Computed values

- ZrWO5 (space group I4mm): PET-OMAD-S (machine-learned potential) volume per atom 19.5 A^3/atom
- Pb3CdSe2Te2 (space group R3m): MACE-MPA-0 (machine-learned potential) volume per atom 31.0 A^3/atom
- Zr8C3N5 (space group C2/m), C2/m order with 46% unlike pairs: PET-OMat-S (machine-learned potential) volume per atom 12.5 A^3/atom
- BaSrTi2O6 (space group Fm-3m), +3% biaxial strain in the (111) plane: PET-MAD-S 1.6 (machine-learned potential) volume per atom 12.9 A^3/atom